Calculated properties

## Ti2TaNb2N5 (space group C2/m)
PBEsol results
formation enthalpy: -1.5 eV/atom

## Mo7Nb (space group C2/m)
MACE-MPA-0 (machine-learned potential) results
atomic volume: 16 Å³ per atom

## anatase hafnium oxide
LDA results
remark: doubtful: it includes the strain energy of another functional's geometry
formation enthalpy: -3.9 eV/atom
experiment: HfO2 (phase not stated): formation enthalpy = -1113 kJ/mol (298 K)

## Cd3PbSe2Te2 (space group Pm), -0.8% (010) biaxial strain
PBE results
atomic volume: 35 Å³ per atom